Calculated properties

HSE06 run on an O vacancy with added N near the interface of amorphous SiO2 on amorphous InGaZnO4, 3.1 Å into the amorphous InGaZnO4 from interface 2 (remark: one site in one model; a metastable level; the glass itself may hold the carrier; this method missed its lab check) finished: (+1/0) charge transition level above the VBM of amorphous InGaZnO4 = 1.74 eV, (0/-1) charge transition level above the VBM of amorphous InGaZnO4 = 1.86 eV